According to r2SCAN+rVV10, monoclinic (P21/c) Hf0.5Zr0.5O2 with Mg on 3.12% of the cation sites and compensating vacancies on 1.56% of the O sites (clamped to the polar phase's (111) plane at 0% biaxial strain, in its own lowest orientation, one quasi-random Zr16Hf15MgO63 cell) (remark: the monoclinic phase is strongly distorted) has a Bader charge of Mg (average) of 1.77 e, a Bader charge of Hf (average) of 2.73 e, a Bader charge of Zr (average) of 2.69 e and a Bader charge of O (average) of -1.36 e.
At the r2SCAN+rVV10 level, antipolar o-ZrO2 (Pbca) with 3.12% Mg cation substitution compensated by 1.56% vacancies on the O sublattice (clamped to the polar phase's (001) plane at 0% biaxial strain, in its own lowest orientation, one quasi-random Zr31MgO63 cell) shows a Bader charge of Mg (average) of 1.77 e, a Bader charge of Zr (average) of 2.69 e and a Bader charge of O (average) of -1.35 e.
At the r2SCAN+rVV10 level, monoclinic (P21/c) Hf0.5Zr0.5O2 with Mg on 9.38% of the cation sites and compensating vacancies on 4.69% of the O sites (stress-free, one quasi-random Zr15Hf14Mg3O61 cell) shows a Bader charge of Mg (average) of 1.77 e, a Bader charge of Hf (average) of 2.71 e, a Bader charge of Zr (average) of 2.68 e and a Bader charge of O (average) of -1.37 e.
According to r2SCAN+rVV10, charge-compensated Mg-doped tetragonal ZrO2 (P42/nmc) with Mg on 3.12% of cation sites and vacancies on 1.56% of O sites (stress-free, one quasi-random Zr31MgO63 cell) has a Bader charge of Mg (average) of 1.77 e, a Bader charge of Zr (average) of 2.69 e and a Bader charge of O (average) of -1.35 e.
At the r2SCAN+rVV10 level, antipolar o-HfO2 (Pbca) with 3.12% Mg cation substitution compensated by 1.56% vacancies on the O sublattice (clamped to the polar phase's (001) plane at +1% biaxial strain, in its own lowest orientation, one quasi-random Hf31MgO63 cell) shows a Bader charge of Mg (average) of 1.77 e, a Bader charge of Hf (average) of 2.73 e and a Bader charge of O (average) of -1.37 e.
At the r2SCAN+rVV10 level, ZnO:Mg (66.7 cat%), layered hexagonal structure with the layers fixed flat (clamped to the wurtzite phase's (0001) plane at 0% biaxial strain, one quasi-random Mg32Zn16O48 cell) shows a Bader charge of Mg (average) of 1.73 e, a Bader charge of Zn (average) of 1.29 e and a Bader charge of O (average) of -1.58 e.
According to r2SCAN+rVV10, Mg-doped zinc-blende ZnO (75% of cations replaced) (stress-free, one quasi-random Mg36Zn12O48 cell) has a Bader charge of Mg (average) of 1.73 e, a Bader charge of Zn (average) of 1.25 e and a Bader charge of O (average) of -1.61 e.
According to r2SCAN+rVV10, Mg-doped polar orthorhombic ZrO2 (Pca2₁) with Mg on 6.25% of cation sites and charge-compensating vacancies on 3.12% of O sites (stress-free, one quasi-random Zr30Mg2O62 cell) has a Bader charge of Mg (average) of 1.77 e, a Bader charge of Zr (average) of 2.68 e and a Bader charge of O (average) of -1.36 e.